Computed values

At the PBEsol level, LaK2RbBr6 in R3, No. 146 (-0.5% biaxial strain in the (0001) plane) (remark: without LO-TO splitting) shows a highest phonon wavenumber at q = 0 (without LO–TO splitting) of 162 1/cm.
According to PBEsol, In3P2As in P-3m1 (+0.5% uniaxial strain along [0001]) has a V/N of 21.1 Å3/atom.
According to HSEsol, AlNb2W3 in P2/m has a density of states within about 0.4 eV of the Fermi energy of 0.513 states/eV per atom.
At the HSE03 level, Au2Ni4MnMgN2 in I4/mmm, No. 139 (-3% biaxial strain in the (100) plane, other dimensions held) (remark: not the ground state) shows a density of states within about 0.2 eV of the Fermi energy of 0.153 states/eV per atom, a DOS spin polarization near E_F of -14.91 % and a highest spin moment of any atom of 3.373 μ_B.
At the PET-OMat-S (machine-learned potential) level, Zn4MgS3Se2 in R3m, No. 160 (+2.4% uniaxial strain along [1-100]) shows an E_strained − E_unstrained of 2.987 meV/atom and a stress along the uniaxial loading direction (positive for tension) of 1.801 GPa.
According to PET-OMat-S (machine-learned potential), VMoPtNi in Pmmm has a V/N of 13.7 Å3/atom.
At the PET-MAD-S 1.6 (machine-learned potential) level, CuFr4Br3 in Cmmm, No. 65 shows an incompressibility of 11 GPa.
At the AM05 level, Zn5S2Se2Te in Imm2, No. 44 shows a calculated E_g (direct) of 1.100 eV.
At the HSE06 level, AlPtHf in P63/mmc, No. 194 (on the lattice of TiPtAl) shows a lowest zone-centre optic mode frequency (negative when imaginary) of 96.87 1/cm.
According to r²SCAN, SrIn4 in I4/mmm (remark: without LO-TO splitting) has a highest phonon wavenumber at q = 0 (without LO–TO splitting) of 177 1/cm.
At the PBEsol level, GaNi4Y in Cmmm, No. 65 shows an incompressibility of 158 GPa.
At the PBEsol level, CdNa2SiSe4 in I-42m, No. 121 shows a lowest zone-centre optic mode frequency (negative when imaginary) of 53.67 1/cm, an average ε_∞ of 6.455, a directionally averaged long-wavelength refractive index of 2.541 and a refractive index difference n_e − n_o of 0.356.
According to HSE06, Tl2SCl6 in Fm-3m, No. 225 has a lattice parameter a of 9.967 Å, a calculated density of 4.384 g/cc, an average nearest-neighbor distance of 2.579 Å and an average Cl nearest-neighbor distance of 2.307 Å.
According to HSE06, chalcopyrite CuAlSe2 in I-42d (+2.25% uniaxial strain along [110]) has a lowest zone-centre optic mode frequency (negative when imaginary) of 61.54 1/cm.
At the MS1 level, AlGa3In2Sb6 in P3m1, No. 156 shows a ΔE_f of -0.12 eV per atom.
At the SG4 level, CdZnCa2Si2 in C2/m, No. 12 (remark: doubtful: the cell and its end members may not have kept one structure) shows an alloy formation enthalpy from the P63/mmc parent compounds CaZnSi and CaCdSi of 7.571 meV/atom.
According to LDA, wurtzite CdS (-2.25% uniaxial strain along [1-100], other dimensions held) has a lowest zone-centre optic mode frequency (negative when imaginary) of 35.52 1/cm.
At the GW (G₀W₀@HSE06) level, tetragonal antiperovskite Li2HOCl shows a calculated E_g (direct) of 9.069 eV.
According to PBEsol, PdCo3GeSi3 in R3, No. 146 has a ΔE_f of -0.51 eV per atom.
According to TASK, LiBiTi2O6 in P4mm (remark: doubtful) has an average electron effective mass of 1.13 m_0.
At the r²SCAN level, Hg3Mg3S4Te2 in P3m1, No. 156 shows a lowest zone-centre optic mode frequency (negative when imaginary) of 16.14 1/cm.
At the PBEsol level, CaGeN in P4/nmm, No. 129 (+2% uniaxial strain along [001]) shows a lowest zone-centre optic mode frequency (negative when imaginary) of 119.6 1/cm.
According to WC, FeB in P-6m2, No. 187 has a density of states within about 0.2 eV of the Fermi energy of 0.440 states/eV per atom and a mean Fermi speed of 3.639 10⁵ m/s.
At the optPBE-vdW level, Ni2AuIn in P4/mmm (on the lattice of Pd2AuIn) (remark: without LO-TO splitting) shows a highest phonon wavenumber at q = 0 (without LO–TO splitting) of 134 1/cm.
At the PBEsol level, Zr4C3O in Cmmm, No. 65 shows an electron-phonon resistivity at 300 K of 16.3 μΩ·cm.
At the r²SCAN level, ScGa5InP7 in R3m, No. 160 shows a calculated density of 3.944 g/cc, an average nearest-neighbor distance of 2.395 Å, a lattice parameter a of 3.932 Å, a c of 68.40 Å and an avg. NN distance at the P site (4 neighbors) of 2.422 Å.
At the WC level, SnY3C in Pm-3m, No. 221 shows a density of states within about 0.4 eV of the Fermi energy of 0.412 states/eV per atom.
According to PET-OMat-S (machine-learned potential), Ga3Co2Nb3 in P-62m, No. 189 has a lowest zone-centre optic mode frequency (negative when imaginary) of 114.8 1/cm.
At the HSE06 level, AlNb2WC2 in P3m1, No. 156 (remark: doubtful: it includes the strain energy of another functional's geometry) shows a ΔE_f of -0.42 eV per atom.
At the OFR2 level, SnAgTi in F-43m, No. 216 (remark: not the ground state) shows a ΔE_f of 0.05 eV per atom.
According to HSE06+D3(BJ), ErHAt2 in P63/mmc, No. 194 has a magnetization M of 0.75 μB/atom.
According to PBEsol, SnPb2GeP4 in I-4, No. 82 (on the lattice of Cd2SnGeP4) (remark: without LO-TO splitting) has a highest phonon wavenumber at q = 0 (without LO–TO splitting) of 412 1/cm.